First-principles data

[transition-state theory on RPBE//r²SCAN+rVV10] H-covered Si(110), reaction SiHCl(g) + H* → SiH2Cl* (insertion in a surface bond) at a surface Si atom, 1.25 nm² cell (remark: not checked against measurements): log₁₀ of the rate of crossing the barrier from the gas, per free site, in s⁻¹, at p = 1 Torr and T = 400 °C = 1.0, log₁₀ of the rate of crossing the barrier from the gas, per free site, in s⁻¹, at p = 1 Torr and T = 600 °C = 1.2, log₁₀ of the rate of crossing the barrier from the gas, per free site, in s⁻¹, at p = 1 Torr and T = 800 °C = 1.3, log₁₀ of the rate of crossing the barrier from the gas, per free site, in s⁻¹, at p = 1 Torr and T = 1000 °C = 1.5
[transition-state theory on RPBE//r²SCAN+rVV10] α-cristobalite SiO2(101) terminated by 4.9 non-geminal single silanol groups per nm², reaction O-SiPh(OMe)2* + H2O → O-SiPh(OH)(OMe)* + MeOH (co-reactant's ligand exchange; following O-H* + SiPh(OMe)3 → O-SiPh(OMe)2* + MeOH; the grafted Si is bonded to one O of the surface), 1.63 nm² cell (remark: r2SCAN+rVV10 missed its lab check on barriers; a higher saddle may lie on the way): log₁₀ of the rate of crossing the barrier from the gas, per free site, in s⁻¹, at p = 1 Torr and T = 100 °C = -14.8, log₁₀ of the rate of crossing the barrier from the gas, per free site, in s⁻¹, at p = 1 Torr and T = 200 °C = -11.6, log₁₀ of the rate of crossing the barrier from the gas, per free site, in s⁻¹, at p = 1 Torr and T = 300 °C = -9.5, log₁₀ of the rate of crossing the barrier from the gas, per free site, in s⁻¹, at p = 1 Torr and T = 400 °C = -8.1, lg(k/s⁻¹), adsorbed state → TS, at 100 °C = -6.4, lg(k/s⁻¹), adsorbed state → TS, at 200 °C = -2.8